We ran G₀W₀@r²SCAN on LiAlO2 (space group Pna21) and found that its calculated E$_g$,dir − E$_g$ (G0W0, no excitonic effects) is 0.22 eV.

When rhombohedral LaMoN$_3$ (space group R3c, No. 161) is calculated with G₀W₀@r²SCAN, the calculated E$_g$,dir − E$_g$ (G0W0, no excitonic effects) is 0.37 eV.

We ran G₀W₀@r²SCAN on Li2CaGeO4 (space group I-42m) and found that its calculated E$_g$,dir − E$_g$ (G0W0, no excitonic effects) is 0.00 eV.

We ran G₀W₀@r²SCAN on monoclinic Mg$_4$ZnO$_5$ (space group C2/m, No. 12) and found that its calculated E$_g$,dir − E$_g$ (G0W0, no excitonic effects) is 0.54 eV.

When monoclinic ZrSnO$_4$ (space group P2/c, No. 13) is calculated with G₀W₀@r²SCAN, the calculated E$_g$,dir − E$_g$ (G0W0, no excitonic effects) is 0.09 eV.

When orthorhombic BaCdS$_2$ (space group Pnma, No. 62) is calculated with G₀W₀@r²SCAN, the calculated E$_g$,dir − E$_g$ (G0W0, no excitonic effects) is 0.00 eV.

We ran G₀W₀@r²SCAN on pyrochlore LHO and found that its calculated E$_g$,dir − E$_g$ (G0W0, no excitonic effects) is 0.00 eV.

We ran G₀W₀@r²SCAN on scheelite strontium tungsten oxide and found that its calculated E$_g$,dir − E$_g$ (G0W0, no excitonic effects) is 0.00 eV.

When monoclinic LaCd$_3$(CN$_2$)$_2$F$_5$ (space group Cm, No. 8) is calculated with G₀W₀@r²SCAN, the calculated E$_g$,dir − E$_g$ (G0W0, no excitonic effects) is 0.03 eV.

We ran G₀W₀@r²SCAN on tetragonal Ca$_2$WMoO$_8$ (space group I$\bar{4}$, No. 82) and found that its calculated E$_g$,dir − E$_g$ (G0W0, no excitonic effects) is 0.00 eV.

We ran G₀W₀@r²SCAN on tetragonal AgMg$_2$GaS$_4$ (space group I$\bar{4}$2m, No. 121) and found that its calculated E$_g$,dir − E$_g$ (G0W0, no excitonic effects) is 0.09 eV.

When orthorhombic Rb$_3$Li$_2$I$_5$ (space group Imm2, No. 44) is calculated with G₀W₀@r²SCAN, the calculated E$_g$,dir − E$_g$ (G0W0, no excitonic effects) is 0.00 eV.

When layered lithium niobite is calculated with G₀W₀@r²SCAN, the calculated E$_g$,dir − E$_g$ (G0W0, no excitonic effects) is 0.00 eV.

When rhombohedral Li$_2$Ta$_4$O$_{11}$ (space group R$\bar{3}$c, No. 167) is calculated with G₀W₀@r²SCAN, the calculated E$_g$,dir − E$_g$ (G0W0, no excitonic effects) is 0.14 eV.

When rhombohedral ditin trioxide (space group R$\bar{3}$, No. 148) is calculated with G₀W₀@r²SCAN, the calculated E$_g$,dir − E$_g$ (G0W0, no excitonic effects) is 0.00 eV.

We ran G₀W₀@r²SCAN on monoclinic Al$_4$SnO$_8$ (space group C2/m, No. 12) and found that its calculated E$_g$,dir − E$_g$ (G0W0, no excitonic effects) is 0.08 eV.

We ran G₀W₀@r²SCAN on tetragonal hexalithium disilicate (space group P$\bar{4}$2$_1$m, No. 113) and found that its calculated E$_g$,dir − E$_g$ (G0W0, no excitonic effects) is 0.20 eV.

When monoclinic trisodium antimonate (space group P2/c, No. 13) is calculated with G₀W₀@r²SCAN, the calculated E$_g$,dir − E$_g$ (G0W0, no excitonic effects) is 0.00 eV.

We ran G₀W₀@r²SCAN on tetragonal magnesium gallium selenide (space group I$\bar{4}$, No. 82) and found that its calculated E$_g$,dir − E$_g$ (G0W0, no excitonic effects) is 0.00 eV.

We ran G₀W₀@r²SCAN on Y2TiWO8 (space group C2) and found that its calculated E$_g$,dir − E$_g$ (G0W0, no excitonic effects) is 0.14 eV.

When monoclinic PbB$_2$Se$_4$ (space group P2$_1$/c, No. 14) is calculated with G₀W₀@r²SCAN, the calculated E$_g$,dir − E$_g$ (G0W0, no excitonic effects) is 0.02 eV.

When trigonal SrZn$_2$N$_2$ (space group P$\bar{3}$m1, No. 164) is calculated with G₀W₀@r²SCAN, the calculated E$_g$,dir − E$_g$ (G0W0, no excitonic effects) is 0.00 eV.

When tetragonal YAgTe$_2$ (space group P$\bar{4}$2$_1$m, No. 113) is calculated with G₀W₀@r²SCAN, the calculated E$_g$,dir − E$_g$ (G0W0, no excitonic effects) is 0.03 eV.

When orthorhombic SnGeO$_4$ (space group Cmmm, No. 65) is calculated with G₀W₀@r²SCAN, the calculated E$_g$,dir − E$_g$ (G0W0, no excitonic effects) is 0.00 eV.